* alpha-quartz SiO2 (P3221), interstitial F atom complexed with a F-for-O substitution (F_i–F_O), charge -1, spin 1/2, about C1 symmetry, nucleus: Si with 3 O at 1.63 to 1.65 Å, with the most spin: HSE (remark: this charge is never the stable one; the isotropic part lacks core polarization) isotropic hyperfine constant a(²⁹Si) -1252 MHz, ²⁹Si anisotropic hyperfine parameter b (with A∥ = a + 2b) -54.1 MHz
* non-crystalline InGaZnO4 formed by cooling at 270 kelvin per picosecond, Zn atom (neighbours O at 1.86, 1.90 and 2.00 Å; nearest metal Ga at 3.03 Å; 2.63 Å from the defect) at interstitial H (charge +1; as a hydroxyl; nearest metals Zn at 2.4 Å, Zn at 2.6 Å, In at 2.7 Å, Ga at 3.0 Å and In at 3.0 Å): LAK ΔSCF on r2SCAN geometries (remark: not checked against measurements; a learned potential made the glass; includes a lasting rearrangement of the glass; without the cell's charged background, about 0.2 eV higher per unit of positive charge) Zn 2p core-level binding energy shift relative to the Zn average in the defect-free film 0.41 eV